First-principles data

[optB88-vdW//rev-vdW-DF2] MoF5* → MoF4* + F* on Mo(110) precovered with 3.6 C2H5/nm², simulation cell of 1.12 nm² in the surface plane (remark: the same calculation in rev-vdW-DF2 missed its lab check on clean surfaces' barriers; the clean surface's value is doubtful): ΔE_a,app (covered − clean), with gas-phase reference states = -0.09 eV
[rev-vdW-DF2] reaction Ir(C2H4)2(Cp)* → Ir(C2H4)2* + (Cp)* on Ir(111) precovered with 5.6 CO per nm², simulation cell of 1.61 nm² in the surface plane (remark: this method missed its lab check on clean surfaces' barriers; the clean surface's value is doubtful; DFT didn't follow the whole path): ΔE_a,app (covered − clean), with gas-phase reference states = 0.33 eV
[RPBE//rev-vdW-DF2] the reaction N2H4* → NH2NH* + H* on Rh(111) precovered with 1.9 (MeCp) per nm², 1.57 nm² cell (remark: the clean surface's cell may differ in width): ΔE_a,app (covered − clean), with gas-phase reference states = 0.48 eV
[rev-vdW-DF2] CH3CH(CH3)OH* → CH3CH(CH3)O* + H* on Ru(0001) precovered with 1.3 dmpd nm⁻², 1.59 nm² cell, dmpd: 2,4-dimethylpentadienyl (remark: this method missed its lab check on clean surfaces' barriers; the clean surface's cell may differ in width): ΔE_a,app (covered − clean), with gas-phase reference states = 0.02 eV